{"formula": "dissociation step *Hf(NH)I4 → *HfI4 + *NH on the (100) facet of HfN terminated by both Hf and N", "xc": "rev-vdW-DF2", "remark": "the saddle has no imaginary mode on a rigid slab", "Hf-N bond length in the transition state (breaking bond) [Å]": 3.14, "net Bader charge of the adsorbate at the transition state [e]": -1.68, "ZPE correction to Ea,fwd [eV]": -0.02}